Computed values

r²SCAN+rVV10 gives Ru2CuAl3 (space group Cmmm) a calculated band gap of 0.0 eV.

PBEsol predicts that Ga4AlSb5 (space group Imm2, orthorhombic) has a volume of 29 Å³ per atom.

AM05 gives W2VMo (space group Fm-3m, cubic) a formation energy of -0.1 eV per atom.

PBEsol gives CuIn2AsSe2 (space group I-4m2, tetragonal) (under biaxial strain of +3% in the (001) plane, other dimensions fixed) an energy relative to the unstrained cell of 17.02 meV/atom and a mean in-plane stress, positive in tension of 3.417 GPa.

r²SCAN predicts that VS (space group P-6m2, hexagonal) has a resistivity at 300 K of 16 μΩ cm.

PET-OMAD-S (machine-learned potential) predicts that Zr2InN (space group P63/mmc) has a lowest optical phonon at the zone centre (negative if imaginary) of 58.39 cm⁻¹.

OFR2 predicts that Ta2WGeSi5 (space group C2, monoclinic) has a density of states within about 0.2 eV of the Fermi level of 0.237 states/eV per atom.

HSE06 predicts that SnSi2P3 (space group P1, triclinic) (remark: doubtful: it includes the strain energy of another functional's geometry) has a formation energy of -0.1 eV per atom.